Computed values

When the initial uptake of tris(dimethylamino)silane after the inhibitor (dimethylamino)trimethylsilane (100 Pa; a full layer wherever it stays) on clean W(110) vs. a-Si3N4 bearing 4.3 NH2/nm² and 4.3 NH/nm² (p_precursor = 10 Pa) is calculated with transition-state theory on rev-vdW-DF2//r²SCAN+rVV10 (no better than guessing on published processes) (remark: this method missed its lab check on sticking probabilities; first steps on ideal surfaces, not a film's selectivity; one patch of a glass that a learned potential made; the limits are for a further step that takes 1 s or no time; the reference surface relaxed to a lower form; the slab has a lower form; this approach missed its lab check on selectivity; uptake on W(110) may be too high), the lower limit of log10 of the uptake-rate ratio W(110)/Si3N4 at 150 °C is -18.8, the lower limit of log10 of the uptake-rate ratio W(110)/Si3N4 at 250 °C is -17.9, the lower limit of log10 of the uptake-rate ratio W(110)/Si3N4 at 350 °C is -17.4, the upper limit of the common logarithm of the uptake rate on W(110) divided by that on Si3N4, 150 °C is -7.9, the upper limit of the common logarithm of the uptake rate on W(110) divided by that on Si3N4, 250 °C is -6.7 and the upper limit of the common logarithm of the uptake rate on W(110) divided by that on Si3N4, 350 °C is -5.8.